First-principles data

According to DFT (r2SCAN), La4ScAg3 [Pmmm] has an electron occupation of the 5d subshell per lanthanum atom of 2.4, a barycentre of the filled part of the La 5d band referenced to the Fermi energy of -1.42 eV, an electron occupation of the 4f subshell per lanthanum atom of 0.1, a barycentre of the filled part of the La 4f band referenced to the Fermi energy of -1.26 eV, an electron occupation of the 3d subshell per scandium atom of 1.6 and a barycentre of the filled part of the Sc 3d band referenced to the Fermi energy of -0.82 eV.

According to DFT (r2SCAN), Zr₂MoO₄(PO₄)₂ [Pbcn, #60] has an absolute value of the nuclear quadrupole coupling constant of molybdenum of 0.752 MHz, a highest nuclear quadrupole resonance frequency of molybdenum of 0.218 MHz, a V_zz(P) of 0.40 ×10²¹ V/m² and a quadrupole asymmetry parameter for phosphorus of 0.91.

At the DFT (r2SCAN) level, Ba₂ZnF₆ [P2₁/c, #14] shows an electron occupation of the 5p subshell per barium atom of 5.9, a mean energy of the filled barium 5p states measured from the valence band edge of -9.28 eV, an electron occupation of the 3d subshell per zinc atom of 10, a mean energy of the filled zinc 3d states measured from the valence band edge of -2.84 eV, an electron occupation of the 2p subshell per fluorine atom of 5.8 and a mean energy of the filled fluorine 2p states measured from the valence band edge of -1.93 eV.

According to r2SCAN+U, Ba₂CmMoO₆ [P1̄, #2] has an electron occupation of the 5p subshell per barium atom of 5.9, a mean energy of the filled barium 5p states measured from the valence band edge of -12.58 eV, a Cm 6d electron count per atom (filled states) of 1.3, a center of gravity of occupied Cm 6d states relative to the valence band edge E_v of -4.04 eV, a Cm 5f electron count per atom (filled states) of 7.1 and a center of gravity of occupied Cm 5f states relative to the valence band edge E_v of -1.68 eV.

According to r2SCAN shifted to the HSE06 gap, K4Pa3NbO12 [Im-3m] has a refractive index extrapolated to infinite wavelength of 1.99, a high-frequency dielectric constant ε_∞ of 3.97, a real refractive index (589 nm) of 2.04, a V-number of 29, a photon energy hν at the 1 per micron onset of direct absorption of 5.12 eV and a theoretical offset of the absorption onset above the band gap of 0.34 eV.

According to DFT (r2SCAN), Ni₂Rh₉Pt [P4/mmm, #123] has a maximum spin moment within an atomic sphere of 1.04 μ_B.

According to hybrid DFT (HSE06), Hg₂OsCl₈ [C2/m, #12] has a theoretical band gap of 2.31 eV.

At the DFT (r2SCAN) level, NbV₈Mo₃ [P3m1, #156] shows a bulk resistivity times mean free path along the axis where the product is largest of 20.9 ×10⁻¹⁶ Ω m².

According to DFT (r2SCAN), Cu2CoTi3S8 [R-3m] has a V_zz(Cu) of 2.06 ×10²¹ V/m², a quadrupole asymmetry parameter for copper of 0.00, an absolute value of the nuclear quadrupole coupling constant of copper of 11.0 MHz, a highest nuclear quadrupole resonance frequency of copper of 5.48 MHz, a V_zz(Co) of 0.55 ×10²¹ V/m² and a quadrupole asymmetry parameter for cobalt of 0.00.

According to hybrid DFT (HSE06), Fe2SnCl8 [C2/m] has a theoretical smallest direct gap of 2.45 eV and a theoretical fundamental gap including spin–orbit effects of 2.44 eV.

At the DFT (r2SCAN) level, Y₃Ni₂Ge₃ [Cmcm, #63] shows a mean atomic volume of 19.0 Å^3/atom.

At the DFT (r2SCAN) level, SrPd [P6₃/mmc, #194] shows a real part of the dielectric function at 633 nm of 3.0 and an optical dielectric constant (imaginary part, 633 nm) of 5.6.

According to r2SCAN+U shifted to the HSE06 gap, K₂CuMnCl₆ [I4/mmm, #139] has a refractive index extrapolated to infinite wavelength of 2.21, a high-frequency dielectric constant ε_∞ of 4.90, a real refractive index (589 nm) of 2.83, an optical anisotropy Δn in the long-wavelength limit of 0.409, an optical birefringence at 589 nm of 0.374 and a photon energy hν at the 1 per micron onset of direct absorption of 1.62 eV.

At the DFT (r2SCAN) level, Y₃Cu₄Ge₂Si₂ [Immm, #71] shows a σ_abs/V for a small spherical nanoparticle in water at λ = 400–700 nm of 12 μm²/μm³ and a σ_abs/V for a small spherical nanoparticle in water at λ = 700–1350 nm of 5.0 μm²/μm³.

At the DFT (r2SCAN) level, ZrNiAl [Pnma, #62] shows a spectral extent of optical hyperbolicity of 0.00 eV and an average interband dielectric loss factor ε″ over the 800–2500 nm band of 41.

According to DFT (r2SCAN), YSc₂Cu [Cmcm, #63] has a Drude plasma energy ħΩ_p of 1.22 eV, a v_F,rms of 1.39 ×10⁵ m/s, a ρ_0 × λ of 50.4 ×10⁻¹⁶ Ω m², a ħω_p,min of 1.12 eV, a max. plasma freq. of 1.33 eV and a ρλ product along the best axis of 44.0 ×10⁻¹⁶ Ω m².